Task: estimate the r2SCAN+rVV10 result for BiCaLi (P-62m).
Answer: net spin moment 0.0 μ_B/atom

Q: What does DFT (r2SCAN) give for CoLi2O4Zr (I-4m2)?
A: The net spin moment is 0.0 μ_B/atom.

Q: What does r2SCAN+U give for BaCo4TcO7 (F-43m)?
A: The net spin moment is 0.0 μ_B/atom.

Q: What does r2SCAN+U give for O7ThV2 (P6_3/mmc)?
A: The net spin moment is 0.0 μ_B/atom.